Computed values

We ran rev-vdW-DF2//r²SCAN+rVV10 on the reaction GeH4(g) → GeH3* + H* (dissociative adsorption) at facing atoms of two dimer rows (bare Si and bare Si) on clean Si(001)-2×1 (2.36 nm² cell) (remark: not checked against measurements) and found that its adsorption energy of the reactant before it reacts (negative values mean binding) is -0.42 eV.